Simulation summary

formula & system & method & remark & mean electron affinity χ of the two faces, referenced to the bulk conduction band minimum [eV] \\
\hline
a free-standing (010) film of 6 cation layers cut from antipolar orthorhombic (Pbca) ZrO2 & indexed on a 10.1 × 5.3 × 5.1 Å cell, bare & one-shot HSE06 on r2SCAN+rVV10 orbitals and geometries & not checked against measurements; the k-mesh can miss a band edge & 4.11 \\